{"compound": "CdI2-type HfS2", "system": "+3% (0001) biaxial strain", "method": "MACE-MPA-0+D3(BJ) (machine-learned potential)", "atomic volume [Å3/atom]": 22.6}
{"compound": "Zn2CaS2Se", "space_group": "P3m1", "method": "mBJ", "calculated band gap [eV]": 3.28}
{"compound": "ordered Ge0.5Si0.5O2", "space_group": "F-43m", "method": "SevenNet-0+D3(BJ) (machine-learned potential)", "atomic volume [Å3/atom]": 19.0}
{"compound": "ordered RbGeBr1.5I1.5", "space_group": "Cm", "system": "in the Cs2Ge2Br3I3 lattice", "method": "GGA-PBEsol", "electron effective mass [mₑ]": 0.11}
{"compound": "Lu2MgO4", "space_group": "I4/mmm", "method": "MACE-MPA-0+D3(BJ) (machine-learned potential)", "remark": "without LO-TO splitting", "highest optical phonon frequency at Γ [cm⁻¹]": 921}
{"compound": "GaAlN2", "space_group": "P3m1", "system": "-2% biaxial strain in the (0001) plane", "method": "HSE06@PBE", "calculated band gap [eV]": 3.94}
{"compound": "Sn2AuPd2Cu", "space_group": "P-3m1", "method": "PET-OMat-S (machine-learned potential)", "atomic volume [Å3/atom]": 17.6}
{"compound": "HfTiSe4", "space_group": "C2/m", "system": "-1.5% biaxial strain in the (001) plane", "method": "PBE+D3(BJ)", "electronic density of states near the Fermi level (within about 0.2 eV) [states/eV per atom]": 0.214, "strain-induced change in total energy [meV/atom]": 2.712, "average in-plane stress (σxx + σyy)/2 (tensile > 0) [GPa]": -1.241}
{"compound": "ordered Ge0.25Si0.75O2", "space_group": "C2", "system": "at p = 9 GPa", "method": "GGA-PBEsol", "mh* (harmonic average over directions) [mₑ]": 1.691}
{"compound": "CuAuO2", "space_group": "R-3m", "method": "PET-OMat-S (machine-learned potential)", "atomic volume [Å3/atom]": 14.6}
{"compound": "CdGe2I6", "space_group": "P-3m1", "system": "strained +1.5% in shear between [11-20] and [1-100]", "method": "rev-vdW-DF2", "mh* (harmonic average over directions) [mₑ]": 1.068, "strain-induced change in total energy [meV/atom]": 0.358, "shear component of the stress tensor [GPa]": 0.203}
{"compound": "Cu2Ni", "space_group": "I4/mmm", "system": "+0.8% (001) biaxial strain", "method": "GGA-PBE", "lattice parameter a [angstrom]": 2.559, "length of lattice vector c [angstrom]": 10.62, "mass density [g/cm³]": 8.871, "avg. NN distance rNN [angstrom]": 2.514, "min. Ni–1NN distance [angstrom]": 2.514, "largest Ni–ligand distance in the first coordination shell [angstrom]": 2.559}
{"compound": "SbAsNb2O8", "space_group": "P1", "method": "PET-OMat-S (machine-learned potential)", "GH [GPa]": 40.24, "Hill Young's modulus EH [GPa]": 99.09, "ν (Hill average)": 0.231, "longitudinal wave velocity of the polycrystalline aggregate [km/s]": 4.754, "transverse acoustic velocity vT in polycrystalline form [km/s]": 2.810, "Debye temperature (elastic) [K]": 385.8}
{"compound": "Ni2FeMo", "space_group": "Pmmm", "system": "+3% (001) biaxial strain, out-of-plane dimension fixed", "method": "MACE-MPA-0 (machine-learned potential)", "strain-induced change in total energy [meV/atom]": 29.45, "average in-plane stress (σxx + σyy)/2 (tensile > 0) [GPa]": 12.02}
{"compound": "PbCaF4", "space_group": "P4/mmm", "method": "GGA-PBE", "mh* (harmonic average over directions) [mₑ]": 2.463, "GH [GPa]": 28.43, "Hill Young's modulus EH [GPa]": 75.35, "c11 [GPa]": 104.2, "c12 [GPa]": 57.36}
{"compound": "NbWAsP3", "space_group": "Cm", "system": "-1.2% biaxial strain in the (001) plane", "method": "revPBE", "electronic density of states near the Fermi level (within about 0.2 eV) [states/eV per atom]": 0.370}